With PET-MAD-S 1.6 (machine-learned potential), we obtain for InF3 (space group R-3c) a lowest optical-branch frequency at the BZ center (negative for an imaginary mode) of 118.5 cm^-1.
Calculations on GeC (space group P63/mmc) (at 1.5 GPa) with GFN1-xTB (tight binding) yield a lowest optical-branch frequency at the BZ center (negative for an imaginary mode) of 26.72 cm^-1.
With PET-OMat-S (machine-learned potential), we obtain for MnK6O4 (space group P63mc) a lowest optical-branch frequency at the BZ center (negative for an imaginary mode) of 65.09 cm^-1.
Calculations on NiIrSi (space group F-43m) with PET-OMat-S (machine-learned potential) yield a lowest optical-branch frequency at the BZ center (negative for an imaginary mode) of 176.7 cm^-1.
With PET-OMAD-S (machine-learned potential), we obtain for Ru3MoTi2Si3 (space group Amm2) a lowest optical-branch frequency at the BZ center (negative for an imaginary mode) of 97.71 cm^-1.
With vdW-DF-cx, we obtain for Na2MgCd (space group P63/mmc) a lowest optical-branch frequency at the BZ center (negative for an imaginary mode) of 58.22 cm^-1.
Calculations on BiRbF4 (space group R-3m) (on the lattice of KBiF4) with LDA yield a lowest optical-branch frequency at the BZ center (negative for an imaginary mode) of 44.73 cm^-1.
With PBE, we obtain for ordered Mg0.25Zn0.75O (space group P3m1) a lowest optical-branch frequency at the BZ center (negative for an imaginary mode) of 72.62 cm^-1.
Calculations on Zr2CN (space group P4/mmm) (+3% biaxial strain in the (100) plane) with PBEsol yield a lowest optical-branch frequency at the BZ center (negative for an imaginary mode) of 197.4 cm^-1.
With SevenNet-0 (machine-learned potential), we obtain for NbBiSr2O6 (space group Pmm2) a lowest optical-branch frequency at the BZ center (negative for an imaginary mode) of -84.66 cm^-1.
Calculations on Co2CuS4 (space group Fd-3m) (at 5 GPa) with PBEsol yield a lowest optical-branch frequency at the BZ center (negative for an imaginary mode) of 139.8 cm^-1.
With PBE, we obtain for AlGa2As3 (space group I-4m2) a lowest optical-branch frequency at the BZ center (negative for an imaginary mode) of 72.71 cm^-1.
Calculations on ordered Sc0.25Ga0.5Al0.25N (space group P3m1) with PET-OMAD-S (machine-learned potential) yield a lowest optical-branch frequency at the BZ center (negative for an imaginary mode) of 90.17 cm^-1.
Calculations on LaAs2FeO6 (space group R3m) with PET-OMat-S (machine-learned potential) yield a lowest optical-branch frequency at the BZ center (negative for an imaginary mode) of 51.21 cm^-1.
Calculations on ordered AlP0.5Sb0.5 (space group R3m) (-1.5% biaxial strain in the (10-10) plane) with PET-OMAD-S (machine-learned potential) yield a lowest optical-branch frequency at the BZ center (negative for an imaginary mode) of 64.61 cm^-1.
With r²SCAN, we obtain for rock-salt CsF (space group Fm-3m) (+1% biaxial strain in the (001) plane) a lowest optical-branch frequency at the BZ center (negative for an imaginary mode) of 115.2 cm^-1.